Calculated properties

crystal; symmetry; system; theory; remark; result
rock-salt magnesia; -; scandium substitutional on magnesium, defects of charge +1 at 1×10²⁰ cm⁻³, 300 K, single-mode relaxation time approximation, no scattering by free electrons or holes; r²SCAN + T-matrix and Boltzmann transport; "this method missed its lab check on dopants that give free carriers; the defect's scattering is probably a little low"; "phonon frequency f_50 at 50% of the accumulated κph 6.2 THz; mean free path below which phonons carry 50% of the heat 38 nm"
an O vacancy in amorphous Ga2O3; -; 180-atom sample no. 7, Fermi level at the conduction band minimum, against ½O2; HSE06 (relaxed in HSE06); "a learned potential made the glass; not checked against measurements; corrected for the glass's own relaxation"; E_form,min + E_mig (long-range), charge +2 4.78 eV
rhodium silicide; P2_13; freestanding [110]-oriented nanowire, 0.86 nm in diameter,, Rh15Si15 per period, 30 atoms in total; DFT (r2SCAN); "magnetic here, unlike the bulk, perhaps spuriously; functionals differ widely on its moments; another spin state competes"; g(EF), electronic density of states per atom at the Fermi level 0.358 states/(eV atom)
IGZO; P2/m; zinc-site vacancy complexed with interstitial hydrogen, cations ordered, energetically most favourable configuration at each charge; DFT (r2SCAN); not checked against measurements; "relaxation volume in charge state -1 with the Fermi level at the valence band maximum -3.8 Å³; V_rel (q = -1, EF = CBM) -6.9 Å³; linear strain dependence of the formation energy under in-plane biaxial tension on (001), defect charge -1, Fermi level pinned at the valence band edge -105 meV/%; strain coefficient of the formation energy for uniaxial stress along [100], tension positive, charge state q = -1, EF = VBM -28 meV/%"
Si0.5Ge0.5(100)-(2×1), with one Cl on each dimer atom; -; etch step (*Ge)(*Si)(*SiCl)GeCl + HCl(g) → (*Ge)(*SiCl)GeCl2 + *SiH (HCl breaking the Ge-Si back bond), at the Ge that starts bonded to Cl at 2.16, Si at 2.41, Si at 2.47 and Ge at 2.44 Å, whose 2.41 Å bond breaks, 1.22 nm² cell; transition-state theory on r²SCAN+rVV10; "this method missed its lab check on barriers; a higher saddle may lie on the way; a lower path may exist; one random arrangement of the alloy; other bonds change too"; "decadic logarithm of the barrier-crossing frequency per vacant site in s⁻¹ from the gas at 1 Torr and 25 °C -26.0; decadic logarithm of the barrier-crossing frequency per vacant site in s⁻¹ from the gas at 1 Torr and 250 °C -13.7; decadic logarithm of the barrier-crossing frequency per vacant site in s⁻¹ from the gas at 1 Torr and 600 °C -7.0; log10 of the rate constant in s⁻¹ for passage from the adsorbed state through the TS at 25 °C -19.9; log10 of the rate constant in s⁻¹ for passage from the adsorbed state through the TS at 250 °C -6.7"
gas-phase reaction ZrCl4(PMe3) → ZrCl4 + PMe3; -; -; a collision-limit estimate on PBE0-D3(BJ); not checked against measurements; "upper limit of log10 k∞ (k∞ in s⁻¹) at 200 °C 6.5; upper limit of log10 k∞ (k∞ in s⁻¹) at 300 °C 8.6; upper limit of log10 k∞ (k∞ in s⁻¹) at 400 °C 10.0"
gas-phase reaction GaMe2(vinyl) → GaHMe2 + C2H2; -; -; CCSD(T)//PBE0-D3(BJ); not checked against measurements; Δ‡H at 298 K (one step) 214.1 kJ mol⁻¹
gaseous [GaH2(OiPr)]2; -; -; PBE0-D3(BJ); -; "Ga-H bond length (central atom to ligand) 1.551 Å; Ga-O bond length (central atom to ligand) 1.947 Å; IAO partial charge of the central Ga atom 0.66 e; QTAIM charge on the central Ga 1.46 e; distance between the two central atoms 2.946 Å"